Compound & Space group & Case & Theory & Result & experiment \\
\hline
monoclinic HfIr$_2$Si$_4$Ti & Pm, monoclinic & under 4.5 GPa & r2SCAN meta-GGA & electronic DOS in a window of about ±0.2 eV centered on the Fermi energy 0.487 states/eV per atom & - \\
S$_2$SnTaTe$_2$ & - & two-dimensional crystal & r2SCAN meta-GGA & electronic DOS in a window of about ±0.2 eV centered on the Fermi energy 0.310 states/eV per atom & - \\
orthorhombic CN$_3$Nb$_3$V & Pmm2, orthorhombic & - & DFT (PBE) & electronic DOS in a window of about ±0.2 eV centered on the Fermi energy 0.557 states/eV per atom & - \\
tetragonal BaO$_6$Ru$_2$Sr & P4/mmm, tetragonal & -0.5% (001) biaxial strain & DFT (PBEsol) & electronic DOS in a window of about ±0.2 eV centered on the Fermi energy 0.523 states/eV per atom; spin polarisation in the vicinity of the Fermi level 5.86 %; max. atomic spin moment m$_s$ 1.132 Bohr magnetons; ⟨σ$_∥$⟩ (tension positive) -1.992 GPa & - \\
trigonal C$_4$GeSi$_5$ & P3m1, trigonal & under 8 GPa & DFT (PBEsol) & electronic DOS in a window of about ±0.2 eV centered on the Fermi energy 0.170 states/eV per atom & - \\
orthorhombic HfN$_5$Ti$_2$V$_2$ & Immm, orthorhombic & applied [100]–[001] shear of +3% & DFT (PBEsol) & electronic DOS in a window of about ±0.2 eV centered on the Fermi energy 0.619 states/eV per atom; strain-induced change in total energy 5.915 meV per atom; σ$_{shear}$ 6.631 GPa & - \\
PbGe3 & P-4m2 & - & DFT-LDA & electronic DOS in a window of about ±0.2 eV centered on the Fermi energy 0.120 states/eV per atom & - \\
rock-salt lanthanum monotelluride & - & - & DFT (PBE) & electronic DOS in a window of about ±0.2 eV centered on the Fermi energy 0.696 states/eV per atom; ⟨v$_F$⟩ 6.337 10⁵ m/s & - \\
GaB3As2Sb2 & P3m1 & -1.6% uniaxial strain along [0001] & DFT (PBE) & electronic DOS in a window of about ±0.2 eV centered on the Fermi energy 0.047 states/eV per atom & - \\
monoclinic CdMnO$_4$Zn$_2$ & Pm, monoclinic & - & DFT (PBE) & electronic DOS in a window of about ±0.2 eV centered on the Fermi energy 0.116 states/eV per atom; spin polarisation in the vicinity of the Fermi level 72.93 %; max. atomic spin moment m$_s$ 4.249 Bohr magnetons & - \\
hexagonal MnNiP & P$\bar{6}$2m, hexagonal & - & SCAN & electronic DOS in a window of about ±0.2 eV centered on the Fermi energy 0.598 states/eV per atom; spin polarisation in the vicinity of the Fermi level -11.35 %; max. atomic spin moment m$_s$ 2.967 Bohr magnetons & - \\
ScVSiGe & Pmc21 & -1.6% biaxial strain in the (100) plane & rVV10 & electronic DOS in a window of about ±0.2 eV centered on the Fermi energy 0.375 states/eV per atom & - \\
monoclinic C$_2$N$_3$Ti$_5$ & C2/m, monoclinic & +0.5% (001) biaxial strain & DFT (PBE) & electronic DOS in a window of about ±0.2 eV centered on the Fermi energy 0.355 states/eV per atom; strain-induced change in total energy 0.948 meV per atom; ⟨σ$_∥$⟩ (tension positive) 2.994 GPa & - \\
rhombohedral Ni$_3$PtZn$_4$ & R3, rhombohedral & lattice parameters set to PtNi$_3$Al$_4$ values & DFT-LDA & electronic DOS in a window of about ±0.2 eV centered on the Fermi energy 0.525 states/eV per atom & - \\
W2MoSi6 & C2/m & +1% biaxial strain in the (010) plane & rev-vdW-DF2 & electronic DOS in a window of about ±0.2 eV centered on the Fermi energy 0.096 states/eV per atom & - \\
hexagonal titanium monocarbide (TiC) & P6$_3$/mmc, hexagonal & - & DFT-LDA & electronic DOS in a window of about ±0.2 eV centered on the Fermi energy 0.127 states/eV per atom & - \\
monoclinic Al$_3$Cu & C2/m, monoclinic & - & DFT (PBEsol) & electronic DOS in a window of about ±0.2 eV centered on the Fermi energy 0.338 states/eV per atom; ⟨v$_F$⟩ 11.01 10⁵ m/s; isotropic shear modulus μ (Hill approximation) 40.40 GPa; Young's modulus E in the Hill approximation 106.8 GPa; polycrystalline Poisson's ratio ν (Hill average) 0.322; v$_L$ (polycrystal) 6.143 km s⁻¹ & - \\
tetragonal dimanganese antimonide (Mn$_2$Sb) & P4/nmm, tetragonal & ferromagnetic (110) planes stacked antiferromagnetically & DFT (PBEsol) & electronic DOS in a window of about ±0.2 eV centered on the Fermi energy 0.833 states/eV per atom; spin polarisation in the vicinity of the Fermi level 18.74 %; max. atomic spin moment m$_s$ 3.055 Bohr magnetons; energy difference ΔE with respect to the ferromagnetically initialised state -127.4 meV per Mn atom & Mn2Sb (P4/nmm): ordered moment = 3.9 μB (for Mn, site II, neutron diffraction) \\
orthorhombic NiPtV & Pmmm, orthorhombic & - & DFT (PBE) & electronic DOS in a window of about ±0.2 eV centered on the Fermi energy 0.799 states/eV per atom & - \\
rhombohedral MoNaO$_3$ & R$\bar{3}$c, rhombohedral & +0.5% (0001) biaxial strain & DFT-LDA & electronic DOS in a window of about ±0.2 eV centered on the Fermi energy 0.213 states/eV per atom; strain-induced change in total energy 0.459 meV per atom; ⟨σ$_∥$⟩ (tension positive) 1.281 GPa & - \\
SmB5P & P4mm & - & DFT (PBEsol) & electronic DOS in a window of about ±0.2 eV centered on the Fermi energy 0.751 states/eV per atom; spin polarisation in the vicinity of the Fermi level 69.12 %; max. atomic spin moment m$_s$ 5.968 Bohr magnetons & - \\
orthorhombic Al$_3$InPd$_2$ & Fmm2, orthorhombic & -1% (100) biaxial strain & DFT (PBEsol) & electronic DOS in a window of about ±0.2 eV centered on the Fermi energy 0.402 states/eV per atom; ⟨σ$_∥$⟩ (tension positive) -1.389 GPa & - \\
hexagonal dinickel germanide (Ni$_2$Ge) & P6$_3$/mmc, hexagonal & - & PBE+SOC & electronic DOS in a window of about ±0.2 eV centered on the Fermi energy 0.600 states/eV per atom & - \\
tetragonal Cu$_3$Ir$_3$W$_2$ & P$\bar{4}$m2, tetragonal & under 15 GPa & DFT (PBE) & electronic DOS in a window of about ±0.2 eV centered on the Fermi energy 0.867 states/eV per atom & - \\